Computed values

| Crystal | System | Functional | Remark | Result |
|---|---|---|---|---|
| non-crystalline In–Ga–Zn oxide with [In]:[Ga]:[Zn] = 2:1:3 | Zn atom (neighbours O at 1.92, 2.01 and 2.13 Å; H at 1.59 Å; nearest metal Zn at 2.86 Å; 1.59 Å from the defect) at interstitial H (charge -1; as H on metal; nearest metals Zn at 1.6 Å, Zn at 1.7 Å, In at 2.9 Å, In at 3.1 Å and Zn at 3.3 Å) | DFT-r2SCAN | not checked against measurements; a learned potential made the glass; usually not the lowest form at this charge; without the cell's charged background, about 0.2 eV higher per unit of positive charge; with the core hole its sign may differ | initial-state Zn 1s binding-energy shift (relative to its element's mean in the defect-free film) 0.68 eV; initial-state Zn 1s binding-energy shift (relative to the same atom without the defect) -0.57 eV |
| non-crystalline In–Ga–Zn oxide with [In]:[Ga]:[Zn] = 1:1:2 | O atom (bonded to 1 In, 1 Ga and 2 Zn; 3.01 Å from the defect) at an O vacancy holding one H (charge -1; as H on metal; the missing O was bonded to 3 In and 1 Zn; nearest metals Zn at 1.9 Å, In at 2.2 Å, In at 2.6 Å, In at 3.1 Å and Zn at 3.7 Å) | DFT-r2SCAN | not checked against measurements; a learned potential made the glass; metals trap two of the electrons, and in HSE06 such forms are almost never as stable as charge +1; includes a lasting rearrangement of the glass; without the cell's charged background, about 0.2 eV higher per unit of positive charge; with the core hole its sign may differ | initial-state O 1s binding-energy shift (relative to its element's mean in the defect-free film) 0.40 eV; initial-state O 1s binding-energy shift (relative to the same atom without the defect) -0.23 eV |
| CH₃CN* → CH₂CN* + H* on Ni/Si-terminated NiSi(111) | - | r2SCAN+rVV10//rev-vdW-DF2 | the same calculation in rev-vdW-DF2 missed its lab check | activation barrier from the adsorbed reactant 1.05 eV; energy of the transition state relative to the gas-phase reactant -1.08 eV |
| non-crystalline In–Ga–Zn oxide with [In]:[Ga]:[Zn] = 4:2:3 | O atom (bonded to 1 In and 3 Zn; 3.72 Å from the defect) at an O vacancy holding one H (charge +1; as H on metal; the missing O was bonded to 1 In, 1 Ga and 1 Zn; nearest metals Ga at 1.9 Å, Zn at 2.3 Å, In at 2.6 Å, Zn at 3.0 Å and In at 3.5 Å) | DFT-r2SCAN | such values missed their lab check; a learned potential made the glass; the sign means little, as η is near 1 | quadrupole coupling C_Q of ¹⁷O -2.10 MHz; field-gradient asymmetry η 0.93 |